otherwise H-covered 4H-SiC(0001), reaction SiCl3CH3(g) → SiCl2CH3* + Cl* (dissociative adsorption) at two neighbouring top atoms (bare Si and bare Si), cell cross-section 0.98 nm² parallel to the surface
functional: HSE06-D3(BJ)//r2SCAN+rVV10
remark: not checked against measurements; a structure isn't fully relaxed; its electronic state is in doubt
adsorption energy before reaction (negative if bound): -0.48 eV